First-principles data

the O$_{2}$/Pd(111) system at 1/2 ML O precoverage was studied in the mean of r2SCAN and BEEF-vdW (remark: may be unconverged), where its φ of the starting surface before O$_{2}$ is added equals 6.43 eV.